Simulation summary

| compound | space group | system | functional | remark | energy of substitution [eV] |
|---|---|---|---|---|---|
| InGaAsSb | R3m | S substituting for Sb, 1 in 7 | PET-OMat-S (machine-learned potential) | - | -1.11 |
| In3Ga4P5As2 | Cm, monoclinic | Si replacing As (next to 3 Ga and 1 In), 1 in every 4 substituted | r²SCAN | - | 1.76 |
| LaIrGe3 | I4mm | In substituting for Ge (5-fold site), 1 in 15 | PBE | - | 0.77 |
| In2GaSb3 | Cm, monoclinic | As replacing Sb (next to 2 Ga and 2 In), 1 in every 15 substituted | PET-MAD-S 1.6 (machine-learned potential) | - | -0.14 |
| NbWS2Te2 | P-6m2, hexagonal | Fe replacing W, 1 in every 4 substituted | SevenNet-0 (machine-learned potential) | doubtful: it includes the strain energy of another functional's geometry | 0.63 |
| ZnGeP2 | P-4m2, tetragonal | S replacing P, 1 in every 16 substituted | LDA | - | -0.18 |
| KHgAs | P63/mmc, hexagonal | In replacing Hg, 1 in every 8 substituted | r²SCAN | - | 0.23 |
| Cd4SeTe3 | Pm | Ga substituting for Cd (site 2 of 4), 1 in 16 | PET-OMAD-S (machine-learned potential) | - | 0.58 |
| Ge5Si | Cm, monoclinic | B replacing Ge (next to 2 Ge and 2 Si), doped at 1 in 25, biaxially strained by +1% in the (001) plane | LAK | doubtful: it includes the strain energy of another functional's geometry | 1.08 |
| LiC | Immm, orthorhombic | B replacing C, 1 in every 16 substituted | SCAN | doubtful: it includes the strain energy of another functional's geometry | 2.55 |
| Pd5InP | P4/mmm | Se substituting for P, 1 in 4 | revTPSS | doubtful: it includes the strain energy of another functional's geometry | 1.58 |
| ordered Hf0.5Ti0.5N | P4/mmm, tetragonal | Sn replacing Ti, 1 in every 8 substituted | r²SCAN | - | 6.46 |